Relaxed structures from a DFT study of As on Te's site in Bi3SbTe6 (R-3m)

They can include metastable forms and reference structures, such as a clean host or a free molecule. Learned potentials proposed many of the starting structures, and made any amorphous part.

A periodic cell (AsBi18Sb6Te35, net moment 1 μB), relaxed in HSE06:
60
Lattice="-4.3691 -2.5225 -10.4233 8.7383 5.045 -10.4233 0 -15.1351 0" pbc="T T T"
Te 4.369 2.51 -20.811
Sb 4.352 -7.587 -18.781
Bi 4.361 -0.035 -18.792
Te 4.372 -10.05 -17.097
Te 2.24 -6.345 -17.098
Te 4.368 -2.542 -17.05
Te 2.131 1.22 -17.096
Te 0.032 -12.697 -14.159
Te 2.265 -8.812 -14.176
Te 0.004 -5.04 -14.181
Te 2.134 -1.206 -14.157
Te 6.617 -1.219 -14.169
Te 6.484 -8.817 -14.141
Te 4.372 -5.128 -14.143
As 4.379 2.517 -14.144
Bi 2.349 -11.423 -12.589
Bi 4.396 0.159 -12.58
Bi 6.41 3.689 -12.568
Bi 0.026 -7.574 -12.462
Bi 6.57 -3.774 -12.458
Bi -2.16 -11.356 -12.446
Sb 4.381 -7.574 -12.442
Bi -2.177 -3.794 -12.432
Bi 2.203 -3.774 -12.446
Sb 0.043 0.017 -12.433
Te -2.18 -13.888 -10.419
Te -4.359 -10.119 -10.415
Te 0.001 -10.094 -10.404
Te 4.368 -10.089 -10.404
Te -2.189 -6.326 -10.426
Te 2.177 -6.298 -10.418
Te 6.542 -6.319 -10.425
Te 0 -2.526 -10.42
Te 4.375 -2.534 -10.407
Te 6.563 1.244 -10.403
Te 2.212 1.269 -10.393
Bi -0.009 -12.652 -8.396
Bi -2.164 -8.864 -8.402
Bi 2.198 -8.837 -8.385
Bi 6.531 -8.838 -8.374
Sb -0.013 -5.067 -8.363
Bi 4.357 -5.032 -8.394
Bi -2.222 -1.293 -8.414
Bi 2.157 -1.26 -8.399
Bi 6.562 -1.26 -8.379
Sb 4.371 2.517 -8.407
Te -2.246 -11.409 -6.692
Te 2.261 -11.407 -6.711
Te 0.005 -7.517 -6.68
Te -2.134 -3.82 -6.676
Te 2.113 -3.822 -6.695
Te -0.005 -0.015 -6.654
Te 4.365 0.083 -6.71
Te 4.363 -7.574 -6.628
Te 0.016 -10.104 -3.756
Te 2.122 -6.279 -3.717
Te -0.015 -2.607 -3.714
Te 2.275 1.303 -3.681
Bi 0.003 -12.617 -2.007
Sb 0.008 -5.048 -2.013

A periodic cell (AsBi18Sb6Te35, charge +3), relaxed in HSE06:
60
Lattice="-4.3691 -2.5225 -10.4233 8.7383 5.045 -10.4233 0 -15.1351 0" pbc="T T T"
Sb 4.361 -7.536 -18.861
Bi 4.316 -0.121 -18.927
Te 4.368 -9.962 -17.092
Te 2.276 -6.327 -17.113
Te 4.336 -2.524 -17.038
Te 2.345 1.253 -16.949
As 4.32 2.056 -15.428
Te 2.08 -1.331 -14.255
Te 0.015 -5.001 -14.237
Te 6.652 -1.304 -14.219
Te 0.059 -12.658 -14.095
Te 2.236 -8.804 -14.133
Te 6.514 -8.795 -14.143
Te 4.364 -5.101 -14.133
Bi 4.378 0.132 -13.128
Sb 4.436 -7.583 -12.558
Bi -0.025 -7.512 -12.564
Sb -0.035 -15.135 -12.505
Bi -2.239 -11.34 -12.45
Bi -2.116 -3.817 -12.448
Bi 2.19 -3.766 -12.413
Bi 6.553 -3.784 -12.381
Bi 6.718 -11.25 -12.217
Bi 2.026 -11.219 -12.237
Te 0.019 -10.083 -10.455
Te 8.712 -10.087 -10.463
Te -2.187 -6.341 -10.458
Te 4.368 -2.441 -10.455
Te -2.167 -13.901 -10.435
Te -4.341 -10.093 -10.423
Te 4.388 -10.072 -10.351
Te 6.56 -6.313 -10.39
Te -0.023 -2.535 -10.402
Te 6.553 1.26 -10.395
Te 2.14 -6.295 -10.333
Te 2.251 1.273 -10.34
Sb 0.205 -5.18 -8.552
Sb 4.161 2.394 -8.553
Bi -0.023 -12.629 -8.352
Bi 4.431 -4.972 -8.433
Bi 2.137 -1.349 -8.364
Bi 6.509 -1.276 -8.362
Bi 2.252 -8.873 -8.269
Bi -2.264 -8.817 -8.26
Bi 6.526 -8.746 -8.303
Bi -2.171 -16.324 -8.22
Te -2.259 -11.391 -6.656
Te 2.234 -11.447 -6.67
Te 0.044 -7.513 -6.7
Te 2.127 -3.869 -6.71
Te 4.316 0.03 -6.719
Te 0.005 -15.127 -6.575
Te 4.38 -7.517 -6.603
Te -2.374 -3.729 -6.457
Te -0.003 -10.056 -3.793
Te 2.11 -6.276 -3.752
Te -0.003 -2.554 -3.679
Te 2.279 1.317 -3.726
Bi 0.042 -12.508 -2.067
Sb 0.031 -5.001 -2.031

A periodic cell (AsBi18Sb6Te35, charge +2, net moment 1 μB), relaxed in HSE06 with forces of up to 0.11 eV/Å left:
60
Lattice="-4.3691 -2.5225 -10.4233 8.7383 5.045 -10.4233 0 -15.1351 0" pbc="T T T"
Sb 4.363 -7.538 -18.852
Bi 4.353 -0.088 -18.834
Te 4.363 -9.97 -17.099
Te 2.274 -6.326 -17.123
Te 4.4 -2.552 -17.079
Te 2.358 1.297 -16.838
As 4.273 2.096 -15.273
Te 2.244 -8.802 -14.153
Te 0.024 -5.021 -14.21
Te 2.076 -1.325 -14.239
Te 6.649 -1.278 -14.219
Te 0.012 -12.666 -14.144
Te 6.489 -8.783 -14.112
Te 4.355 -5.108 -14.119
Bi 4.353 0.15 -13.065
Sb -0.045 -15.141 -12.504
Bi 2.177 -11.306 -12.493
Sb 4.405 -7.575 -12.494
Bi -0.017 -7.541 -12.496
Bi -2.126 -3.818 -12.461
Bi -2.195 -11.334 -12.447
Bi 2.186 -3.769 -12.398
Bi 6.552 -3.78 -12.406
Bi 6.695 -11.242 -12.206
Te 0.121 -10.138 -10.516
Te 8.712 -10.086 -10.459
Te -2.167 -13.901 -10.44
Te -4.352 -10.092 -10.425
Te 4.364 -10.087 -10.386
Te -2.19 -6.32 -10.435
Te 6.543 -6.324 -10.399
Te -0.029 -2.514 -10.415
Te 4.368 -2.452 -10.443
Te 6.556 1.272 -10.394
Te 2.096 -6.276 -10.315
Te 2.25 1.264 -10.344
Sb 4.163 2.376 -8.553
Bi -0.017 -12.627 -8.389
Bi -2.189 -8.852 -8.373
Sb 0.1 -5.126 -8.442
Bi 4.393 -4.971 -8.431
Bi 2.142 -1.341 -8.383
Bi 6.539 -1.265 -8.38
Bi 2.229 -8.858 -8.318
Bi 6.521 -8.758 -8.298
Bi -2.167 -16.353 -8.226
Te -2.257 -11.394 -6.693
Te 2.222 -11.439 -6.693
Te 0.03 -7.505 -6.702
Te 2.123 -3.853 -6.687
Te 4.323 0.035 -6.722
Te 0.001 -15.123 -6.592
Te 4.366 -7.527 -6.617
Te -2.318 -3.739 -6.483
Te 0 -10.054 -3.78
Te 2.269 -13.821 -3.729
Te 2.112 -6.265 -3.734
Te -0.016 -2.56 -3.69
Bi 0.025 -12.511 -2.049
Sb 0.011 -5.002 -2.033

A periodic cell (AsBi18Sb6Te35, charge +1), relaxed in DD-RSH-CAM:
60
Lattice="-4.3691 -2.5225 -10.4233 8.7383 5.045 -10.4233 0 -15.1351 0" pbc="T T T"
Sb 4.352 -7.543 -18.843
Bi 4.411 -0.032 -18.679
Te 4.39 -9.976 -17.085
Te 2.233 -6.322 -17.119
Te 4.398 -2.541 -17.034
Te 2.537 1.46 -16.547
As 4.118 2.375 -14.677
Te -0.078 -12.677 -14.219
Te 2.219 -8.799 -14.221
Te 6.522 -8.807 -14.16
Te 0.026 -5.066 -14.244
Te 4.359 -5.122 -14.164
Te 2.093 -1.293 -14.225
Te 6.594 -1.247 -14.222
Bi 2.275 -11.446 -12.777
Bi 4.335 0.122 -12.774
Sb -0.063 -0.042 -12.561
Bi 0.003 -7.571 -12.459
Sb 4.379 -7.599 -12.48
Bi -2.113 -3.831 -12.485
Bi 6.556 -3.781 -12.461
Bi -2.203 -11.335 -12.43
Bi 2.188 -3.807 -12.432
Bi 6.721 3.874 -12.248
Te 6.526 1.273 -10.451
Te -2.188 -13.897 -10.429
Te 0.037 -10.121 -10.442
Te 4.369 -10.123 -10.446
Te 6.545 -6.358 -10.403
Te -2.236 -6.294 -10.405
Te 2.185 -6.331 -10.43
Te -0.023 -2.517 -10.433
Te 4.363 -2.475 -10.446
Te 8.72 -2.513 -10.428
Te 2.207 1.274 -10.379
Sb 4.161 -12.731 -8.624
Bi 4.356 -5.008 -8.45
Bi -0.065 -12.608 -8.381
Bi -2.161 -8.864 -8.442
Bi 2.213 -8.841 -8.373
Sb 0.013 -5.072 -8.418
Bi 2.156 -1.321 -8.379
Bi 6.56 -1.238 -8.37
Bi 6.548 -8.777 -8.258
Bi -2.111 -1.219 -8.293
Te -2.258 -11.38 -6.673
Te 2.209 -11.42 -6.721
Te 0.014 -7.519 -6.699
Te -2.078 -3.827 -6.663
Te 2.125 -3.839 -6.677
Te 4.325 0.052 -6.72
Te 4.369 -7.528 -6.615
Te 0.002 0.002 -6.573
Te 0.003 -10.065 -3.823
Te 2.223 1.284 -3.781
Te 2.115 -6.28 -3.739
Te 0.003 -2.569 -3.732
Bi -0.003 -12.532 -2.066
Sb -0.022 -5.028 -2.052
Te 0.009 0.003 -0.044

A periodic cell (AsBi18Sb6Te35, charge -1), relaxed in DD-RSH-CAM:
60
Lattice="-4.3691 -2.5225 -10.4233 8.7383 5.045 -10.4233 0 -15.1351 0" pbc="T T T"
Te 4.363 2.519 -20.824
Sb 4.358 -7.58 -18.787
Bi 4.358 -0.022 -18.802
Te 4.376 -10.033 -17.063
Te 2.244 -6.337 -17.087
Te 2.131 1.224 -17.096
Te 4.373 -2.524 -17.032
Te 0.022 -12.7 -14.174
As 4.385 -12.597 -14.173
Te 2.272 -8.805 -14.192
Te 6.47 -8.807 -14.183
Te 4.37 -5.112 -14.155
Te 0.013 -5.04 -14.203
Te 2.12 -1.203 -14.186
Te 6.622 -1.203 -14.191
Bi 2.358 -11.425 -12.585
Bi 6.417 -11.425 -12.586
Bi 4.391 0.19 -12.601
Bi 0.035 -7.57 -12.472
Bi -2.187 -3.787 -12.455
Bi 2.205 -3.752 -12.452
Bi 6.573 -3.759 -12.462
Bi -2.146 -11.353 -12.449
Sb 4.386 -7.563 -12.439
Sb 0.023 0.012 -12.443
Te -2.192 -13.88 -10.418
Te -4.364 -10.102 -10.41
Te 0.006 -10.096 -10.398
Te 4.373 -10.093 -10.405
Te -2.178 -6.314 -10.421
Te 2.18 -6.302 -10.416
Te 6.551 -6.303 -10.425
Te -0.004 -2.534 -10.413
Te 4.369 -2.516 -10.398
Te 2.187 1.258 -10.41
Te 6.555 1.257 -10.41
Bi -0.001 -12.636 -8.384
Bi -2.169 -8.851 -8.393
Bi 2.194 -8.832 -8.37
Bi 6.534 -8.832 -8.361
Sb -0.019 -5.05 -8.364
Bi 4.356 -5.021 -8.4
Bi -2.224 -1.287 -8.39
Bi 2.162 -1.258 -8.375
Bi 6.56 -1.251 -8.372
Sb 4.361 2.515 -8.394
Te -2.246 -11.387 -6.669
Te 2.248 -11.391 -6.672
Te 0.006 -7.502 -6.657
Te 2.127 -3.823 -6.665
Te 4.371 0.068 -6.67
Te 4.364 -7.564 -6.607
Te -2.131 -3.812 -6.648
Te -0.013 -0.008 -6.612
Te 0.011 -10.088 -3.781
Te -0.021 -2.609 -3.757
Te 2.13 -6.281 -3.736
Te 2.239 1.291 -3.732
Bi -0.003 -12.616 -2.036
Sb 0.012 -5.032 -2.022

A periodic cell (AsBi18Sb6Te35, net moment 1 μB), relaxed in DD-RSH-CAM:
60
Lattice="-4.3691 -2.5225 -10.4233 8.7383 5.045 -10.4233 0 -15.1351 0" pbc="T T T"
Te 4.366 2.509 -20.811
Sb 4.354 -7.586 -18.775
Bi 4.361 -0.037 -18.783
Te 4.372 -10.054 -17.071
Te 2.237 -6.344 -17.07
Te 2.139 1.224 -17.072
Te 4.371 -2.543 -17.015
Te 0.03 -12.695 -14.184
Te 2.259 -8.811 -14.206
Te 6.487 -8.817 -14.169
Te 4.373 -5.124 -14.172
Te 0.003 -5.04 -14.216
Te 2.137 -1.208 -14.181
Te 6.615 -1.223 -14.198
As 4.378 2.516 -14.171
Bi 2.348 -11.421 -12.598
Bi 4.397 0.157 -12.589
Bi 6.412 3.69 -12.578
Bi -2.163 -11.356 -12.456
Bi 0.025 -7.572 -12.471
Bi 2.201 -3.777 -12.456
Bi 6.571 -3.776 -12.468
Sb 4.379 -7.574 -12.448
Bi -2.176 -3.795 -12.443
Sb 0.038 0.014 -12.437
Te -2.181 -13.887 -10.418
Te -4.359 -10.119 -10.414
Te 0.005 -10.097 -10.404
Te 4.37 -10.09 -10.406
Te -2.187 -6.326 -10.425
Te 2.177 -6.298 -10.417
Te 6.543 -6.317 -10.424
Te -0.001 -2.528 -10.42
Te 4.375 -2.53 -10.408
Te 6.562 1.245 -10.404
Te 2.21 1.268 -10.396
Bi -0.009 -12.653 -8.386
Bi -2.166 -8.862 -8.393
Bi 2.2 -8.836 -8.375
Bi 6.528 -8.837 -8.365
Sb -0.011 -5.065 -8.357
Bi 4.358 -5.034 -8.385
Bi -2.218 -1.291 -8.404
Bi 2.157 -1.26 -8.389
Bi 6.565 -1.258 -8.369
Sb 4.371 2.517 -8.399
Te -2.241 -11.405 -6.662
Te 2.254 -11.403 -6.682
Te 0.005 -7.52 -6.652
Te 2.119 -3.82 -6.665
Te 4.366 0.075 -6.682
Te 4.363 -7.571 -6.593
Te -2.138 -3.818 -6.65
Te -0.005 -0.015 -6.62
Te 0.016 -10.105 -3.792
Te 2.125 -6.28 -3.747
Te -0.014 -2.605 -3.743
Te 2.267 1.299 -3.711
Bi 0.002 -12.616 -2.017
Sb 0.008 -5.049 -2.018

A periodic cell (AsBi18Sb6Te35, charge +3), relaxed in DD-RSH-CAM:
60
Lattice="-4.3691 -2.5225 -10.4233 8.7383 5.045 -10.4233 0 -15.1351 0" pbc="T T T"
Sb 4.368 -7.542 -18.851
Bi 4.323 -0.116 -18.918
Te 4.369 -9.987 -17.074
Te 2.267 -6.33 -17.091
Te 4.339 -2.515 -17.005
Te 2.339 1.245 -16.941
As 4.325 2.071 -15.415
Te 0.01 -5.005 -14.272
Te 2.089 -1.314 -14.271
Te 2.226 -8.819 -14.161
Te 6.53 -8.806 -14.168
Te 4.368 -5.095 -14.162
Te 6.641 -1.29 -14.238
Te 0.069 -12.651 -14.109
Bi 4.381 0.148 -13.091
Sb 4.428 -7.59 -12.564
Bi -0.013 -7.514 -12.568
Sb -0.034 -15.141 -12.506
Bi -2.239 -11.345 -12.458
Bi -2.12 -3.817 -12.463
Bi 2.185 -3.766 -12.425
Bi 6.56 -3.776 -12.396
Bi 6.71 -11.257 -12.225
Bi 2.038 -11.227 -12.248
Te 0.02 -10.086 -10.453
Te 8.712 -10.082 -10.464
Te -2.182 -6.345 -10.456
Te 4.368 -2.437 -10.454
Te -2.171 -13.898 -10.433
Te -4.341 -10.094 -10.42
Te 4.384 -10.066 -10.352
Te 6.555 -6.312 -10.389
Te -0.03 -2.533 -10.403
Te 6.555 1.253 -10.399
Te 2.148 -6.301 -10.343
Te 2.236 1.268 -10.348
Sb 0.186 -5.167 -8.549
Sb 4.184 2.405 -8.55
Bi 4.418 -4.979 -8.426
Bi -0.029 -12.632 -8.346
Bi 2.251 -8.863 -8.261
Bi -2.263 -8.819 -8.256
Bi 6.518 -8.758 -8.295
Bi 2.133 -1.345 -8.349
Bi 6.519 -1.272 -8.348
Bi -2.161 -16.328 -8.228
Te 2.23 -11.449 -6.654
Te 0.037 -7.504 -6.673
Te 2.122 -3.867 -6.684
Te 4.322 0.04 -6.691
Te -2.244 -11.393 -6.624
Te 4.379 -7.501 -6.573
Te 0.006 -15.126 -6.545
Te -2.364 -3.738 -6.46
Te -0.002 -10.062 -3.833
Te 2.119 -6.282 -3.769
Te 2.266 1.307 -3.756
Te -0.014 -2.549 -3.705
Bi 0.046 -12.512 -2.077
Sb 0.023 -5.009 -2.04

A periodic cell (AsBi18Sb6Te35, charge +2, net moment 1 μB), relaxed in DD-RSH-CAM:
60
Lattice="-4.3691 -2.5225 -10.4233 8.7383 5.045 -10.4233 0 -15.1351 0" pbc="T T T"
Sb 4.366 -7.543 -18.842
Bi 4.352 -0.091 -18.833
Te 4.363 -9.996 -17.088
Te 2.26 -6.327 -17.1
Te 4.403 -2.543 -17.044
Te 2.338 1.286 -16.854
As 4.268 2.106 -15.257
Te 2.088 -1.311 -14.257
Te 0.025 -12.66 -14.158
Te 2.231 -8.814 -14.173
Te 0.02 -5.021 -14.245
Te 6.641 -1.273 -14.239
Te 6.504 -8.795 -14.133
Te 4.358 -5.096 -14.141
Bi 4.36 0.169 -13.036
Sb -0.037 -15.144 -12.501
Bi -2.199 -11.337 -12.457
Bi 2.215 -11.327 -12.511
Sb 4.397 -7.579 -12.501
Bi -0.007 -7.537 -12.502
Bi -2.129 -3.815 -12.473
Bi 2.18 -3.768 -12.409
Bi 6.564 -3.777 -12.416
Bi 6.673 -11.251 -12.226
Te 0.123 -10.14 -10.513
Te 8.712 -10.084 -10.462
Te -2.17 -13.898 -10.437
Te -4.35 -10.091 -10.421
Te 4.358 -10.082 -10.385
Te -2.185 -6.324 -10.433
Te 6.539 -6.323 -10.401
Te -0.034 -2.516 -10.416
Te 4.371 -2.448 -10.439
Te 2.236 1.258 -10.357
Te 6.559 1.269 -10.389
Te 2.108 -6.284 -10.325
Sb 4.182 2.388 -8.543
Bi -0.014 -12.633 -8.383
Bi -2.191 -8.854 -8.365
Sb 0.088 -5.116 -8.433
Bi 4.386 -4.981 -8.422
Bi 2.132 -1.328 -8.372
Bi 6.552 -1.26 -8.361
Bi 2.23 -8.848 -8.305
Bi 6.507 -8.768 -8.298
Bi -2.159 -16.351 -8.238
Te -2.245 -11.397 -6.665
Te 2.224 -11.437 -6.671
Te 0.021 -7.504 -6.675
Te 2.124 -3.842 -6.664
Te 4.33 0.041 -6.698
Te -0.002 -15.121 -6.564
Te 4.368 -7.512 -6.584
Te -2.324 -3.738 -6.48
Te 2.254 -13.83 -3.751
Te 0.004 -10.064 -3.819
Te 2.121 -6.268 -3.751
Te -0.028 -2.554 -3.716
Bi 0.029 -12.515 -2.058
Sb 0.007 -5.008 -2.039
